crystal, symmetry, system, method, remark, result
Mg3InN, Pm-3m, -, DFT-r2SCAN, -, volume per atom 16.5 A^3/atom
MgHfSe3, R-3, -, N12-SX, -, calculated energy band gap 2.10 eV
Cd5ZnS3Se3, R3, -, DFT-HSE06, -, calculated energy band gap 1.72 eV
AgCuCdSnSeS3, P1, (010) plane strained biaxially by +1.5%, DFT-HSE06, -, calculated direct band gap 1.065 eV; E_strained − E_unstrained 2.433 meV/atom; mean in-plane stress σ∥ (positive = tensile) 1.087 GPa
MoAu, Cmme, keeping the NbAu lattice, DFT (LDA), doubtful, density of states within about 0.2 eV of the Fermi energy 0.851 states/eV per atom
InGa3As4, R3m, -, DFT-r2SCAN, -, formation energy from the elements -0.42 eV atom⁻¹
B3Al2P2Sb3, R3m, -, DFT-r2SCAN, -, volume per atom 19.2 A^3/atom
BaPH, R3m, -, DFT-r2SCAN, -, formation energy from the elements -0.91 eV atom⁻¹